Simulation summary

According to PET-OMAD-S (machine-learned potential), LiNbO3-type GeO3Zn in #161 has a total-energy difference E − E_R-3 of 59.71 meV per atom.